Calculated properties

Sb<sub>4</sub>SeS<sub>3</sub>Te<sub>2</sub> (space group Pm, #6) by LDA (remark: doubtful: it includes the strain energy of another functional's geometry) → energy of mixing from Sb2Se2Te and Sb2S2Te in the R-3m structure -0.348 meV/atom